Calculated properties

## Ag (Fm-3m), substitutional Ru
PBEsol on r2SCAN geometries results
remark: not checked against measurements
solution energy (against bulk Ru): 1.91 eV

## N1 Ta2 (P-31m), Ge dopant on a Ta site, chemical potentials bounded by the elemental phases or spontaneous vacancy formation, competing compounds not considered
optB86b-vdW on r2SCAN geometries results
remark: not checked against measurements
solution energy (Ta-rich, Ge from bulk Ge): 3.20 eV
solution energy (N-rich, Ge from bulk Ge): 1.65 eV

## Al1 C1 Ti2 (P6_3/mmc), Au at an interstitial site
RPBE on r2SCAN geometries results
remark: not checked against measurements
solution energy (against bulk Au): 0.24 eV

## an extra Sr atom in amorphous Si2N2O, charge 0, mean over cells' lowest sites
r²SCAN results
remark: not checked against measurements; a learned potential made the glass; the guest binds to a flaw of the glass in some cells; the glass settled further in some cells
solution energy (against bulk Sr): -1.99 eV
solution energy (against a free Sr atom): -3.82 eV

## C1 Ta1 (Fm-3m), Br at an interstitial site, kick-out geometry (lowest energy), Br in the C site with the ejected C nearby, neighbours of Br: 6 C, 6 Ta, host C moved off lattice positions, Br source HBr, by-product H2
r²SCAN results
remark: not checked against measurements; the small cell strains the interstitial, raising its energy
solution energy (without zero-point energy): 10.99 eV
solution energy (with zero-point energy): 11.00 eV

## Al1 Sc1 (Pm-3m), Os dopant on an Al site
optB86b-vdW on r2SCAN geometries results
remark: not checked against measurements
solution energy (against bulk Os and bulk Al): -0.48 eV

## N1 Ti2 (P4_2/mnm), Ir at an interstitial site
RPBE on r2SCAN geometries results
remark: not checked against measurements; a lower, disordered structure isn't counted
solution energy (against bulk Ir): 3.88 eV

## V2N (P-31m), B trapped at a vacancy of V, B next to 1 N, including the vacancy's formation, B taken from α-rhombohedral B, removed V referred to the pure element
r2SCAN+rVV10 on rescaled r2SCAN geometries results
remark: not checked against measurements
solution energy (without zero-point energy): 3.15 eV

## Mo_i in amorphous GeS2, net charge +2, Fermi energy at midgap, cell average over ground-state sites
r²SCAN results
remark: not checked against measurements; a learned potential made the glass; the guest binds to a flaw of the glass in some cells; charge or spin leaves the guest in some cells; an electronic state is unsure
solution energy (against bulk Mo): 1.19 eV
solution energy (against a free Mo atom): -4.43 eV

## single Co impurity atom in a bond-switched amorphous SiO2 network at ordinary density, net charge -1, Fermi energy at midgap, cell average over ground-state sites
r2SCAN+rVV10 on r2SCAN geometries results
remark: not checked against measurements; the glass is a bond-switching model
solution energy (against bulk Co): 4.94 eV
solution energy (against a free Co atom): 0.04 eV

## an extra Ga atom in amorphous ZrO2, charge +3, Fermi level at mid-gap, mean over cells' lowest sites
DD-PBE0 on r2SCAN geometries results
remark: not checked against measurements; a learned potential made the glass
solution energy (against a free Ga atom): -4.74 eV

## Al1 Os1 (Pm-3m), argon trapped by the aluminum vacancy, Ar with 7 Al and 4 Os neighbours, one Os moved onto an Al site, vacancy formation included, Ar from Ar gas, removed Al referenced to the pure element
r2SCAN+rVV10 on rescaled r2SCAN geometries results
remark: not checked against measurements
solution energy (without zero-point energy): 9.32 eV
solution energy (with zero-point energy from r2SCAN): 9.35 eV

## extra Ni atom in porous organosilicate glass (SiCOH) with two methyl groups to three Si, net charge +2, Fermi energy at midgap, cell average over ground-state sites
PBEsol on r2SCAN geometries results
remark: not checked against measurements; the glass is a bond-switching model
solution energy (against bulk Ni): 5.59 eV
solution energy (against a free Ni atom): 0.13 eV

## Si2 Ti1 (Cmcm), Sc dopant on a Ti site, chemical potentials bounded by the elemental phases or spontaneous vacancy formation, competing compounds not considered
r²SCAN results
remark: not checked against measurements
solution energy (Ti-rich, Sc from bulk Sc): -0.04 eV
solution energy (Si-rich, Sc from bulk Sc): -1.45 eV

## an extra Ir atom in amorphous GeO2, charge +1, Fermi level at mid-gap, mean over cells' lowest sites
PBEsol on r2SCAN geometries results
remark: not checked against measurements; a learned potential made the glass
solution energy (against bulk Ir): 2.78 eV
solution energy (against a free Ir atom): -5.60 eV

## Mo_i in amorphous Zr2Al2O7, net charge +5, Fermi energy at midgap, cell average over ground-state sites
DD-PBE0 on r2SCAN geometries results
remark: not checked against measurements; a learned potential made the glass
solution energy (against a free Mo atom): -4.60 eV

## Si2 Ta1 (P6_222), Cr dopant on a Ta site
r²SCAN results
remark: not checked against measurements
solution energy (against bulk Cr and bulk Ta): 1.35 eV

## Mo3Al (Pm-3n), Sc on Al's site, rich limits set by the pure elements or spontaneous vacancies, ignoring other compounds
RPBE on r2SCAN geometries results
remark: not checked against measurements
solution energy (Mo-rich, Sc from bulk Sc): 0.83 eV
solution energy (Al-rich, Sc from bulk Sc): 1.75 eV

## W_i in amorphous HfO2, in the 0 charge state, mean over the most stable site of each cell
HSE06 on r2SCAN geometries results
remark: not checked against measurements; a learned potential made the glass; the glass settled further in some cells
solution energy (against a free W atom): -3.09 eV

## Bi_i in amorphous Ni50Ta50, starting positions at the largest voids, after relaxation, mean over sites
PBEsol on r2SCAN geometries results
remark: not checked against measurements; a learned potential made the glass
solution energy (against bulk Bi): 2.33 eV
solution energy at the easiest hop's saddle (against bulk Bi): 3.96 eV

## non-crystalline GeSe2, one N2 molecule, most favorable site in one cell, center to nearest glass atom 3.61 Å before insertion, shortest contact after insertion 3.53 Å for N–Se
PBE0-D3(BJ) on r2SCAN+rVV10 geometries results
remark: not checked against measurements; a learned potential made the glass
solution energy (from the free gas, negative if bound): -0.27 eV

## Au (Fm-3m), substitutional Ag
optB86b-vdW on r2SCAN geometries results
remark: not checked against measurements
solution energy (against bulk Ag): -0.18 eV

## N1 Nb2 (P-31m), Mn dopant on a N site, lowest-energy inequivalent site
r²SCAN results
remark: not checked against measurements
solution energy (against bulk Mn and N2): 6.71 eV

## an extra Fe atom in amorphous Si3N4, charge 0, mean over cells' lowest sites
DD-PBE0 on r2SCAN geometries results
remark: not checked against measurements; a learned potential made the glass; the guest binds to a flaw of the glass in some cells; charge or spin leaves the guest in some cells; an electronic state is unsure
solution energy (against a free Fe atom): -2.52 eV